r²SCAN ΔSCF on r²SCAN+rVV10 geometries run on bare rutile TiO2(110), Mo atom (in F4Mo; bonded to 4 F, and to 2 O of the surface) of reacted MoF6 (split into F4MoO (with O from the slab, on O and Ti) and 2 × F (on Ti)), coverage 0.87 per nm² (remark: not checked against measurements; other products may be lower; less sure for a transition metal in a compound) finished: Mo 3d5/2 binding-energy shift excluding final-state relaxation, relative to Mo coordinated to 6 F in gaseous MoF6 = -2.79 eV